Calculated properties

With DFT-r2SCAN, we obtain for orthorhombic LiInSe2 (010) (8.4 Å thin film) an ionization potential of 6.29 eV.

With DFT-HSE06, we obtain for marcasite FeS2 (001) (Pnnm, No. 58) (5.1 Å thin film) (remark: doubtful: the k-mesh, or the interpolation on it, may be too coarse) an ionization potential of 5.23 eV.

With HSEsol, we obtain for baddeleyite-type TaNO (001) (5.1 Å thin film) an ionization potential of 7.70 eV.

Calculations on a sheet of MoSSe (Cm) (1 layer) with DFT (LDA) (remark: doubtful) yield an ionization potential of 5.49 eV.

With PBEsol+D3(BJ), we obtain for NaCl-type LiI (110) (10.6 Å thin film) an ionization potential of 5.56 eV. Measurements on LiI (Fm-3m) find an ionisation energy of 7.3 eV (photoemission threshold).

Calculations on a sheet of PtS2 (P-3m1) (1 layer) with DFT (LDA) yield an ionization potential of 6.55 eV.

Calculations on a two-dimensional structure of Bi2 Pb3 Sb4 Te12 with DFT-HSE06 yield an ionization potential of 5.55 eV.

Calculations on Mg1 O6 V2 (110) (C2/m, No. 12) (6.5 Å thin film) with LAK yield an ionization potential of 7.89 eV.

Calculations on Ge2 Si3 Sn1 (100) (Imm2, No. 44) (8.0 Å thick hydrogen-passivated film) with DFT (LDA) yield an ionization potential of 4.47 eV.

With DFT-PBEsol, we obtain for the (110) surface of thortveitite-type Mg2As2O7 (C2/m) (15.3 Å film) (remark: doubtful: the cells may differ in a second way, such as a distortion that only some of them made, so their differences needn't come from the stated change) an ionization potential of 7.62 eV.

Calculations on Al2 As2 Ga1 P1 (010) (Imm2, No. 44) (12.0 Å thin film) with DFT-PBE yield an ionization potential of 5.26 eV.

Calculations on a two-dimensional structure of ordered GaSe0.5S0.5 with DFT (LDA) (remark: doubtful) yield an ionization potential of 6.02 eV.

With DFT-r2SCAN, we obtain for ordered SnS0.5Te0.5 (11-20) (R-3m, No. 166) (8.5 Å thin film) an ionization potential of 4.61 eV.

Calculations on ordered Cd0.5Mg0.5Te (11-20) (P3m1, No. 156) (6.9 Å thin film) with DFT (LDA) yield an ionization potential of 5.76 eV.

Calculations on K4 P2 Zn1 (11-20) (R-3m, No. 166) (14.2 Å thin film) with DFT-PBE yield an ionization potential of 2.77 eV.

Calculations on beta-InGaO3 (100) (19.0 Å thin film) with HSE06@PBE yield an ionization potential of 7.92 eV.